First-principles data

reduced-density amorphous InGaZnO₄ (ρ = 5.24 g cm⁻³), O atom (bonded to 3 In at 2.07 to 2.15 Å), non-defective cell, melt-quench realization 6 by HSE06 on r2SCAN geometries (remark: such values missed their lab check; a learned potential made the glass) -> ¹⁷O quadrupole coupling C_Q (eQV_zz/h) 4.97 MHz